At the r2SCAN ΔSCF on r2SCAN+rVV10 geometries level, a surface Co atom (bonded to 7 Si, and to Cl of the adsorbate; 0.5 Å below the adsorbate-free surface's top heavy atom) beside reacted GeCl4 (split into Cl3Ge (on Co and Si) and Cl (on Co and Si)) on clean CoSi2(111) surface with Si–Co–Si trilayer termination (adsorption density 0.91 nm⁻²) (remark: its lab check passed, but had no case like this; other products may be lower) shows a Co 2p3/2 core-level shift with respect to the substrate line of -0.23 eV, a Co 2p3/2 XPS shift due to initial-state effects, measured from the substrate's own peak of -0.04 eV and a Co 2p3/2 final-state shift vs. the substrate line of -0.19 eV.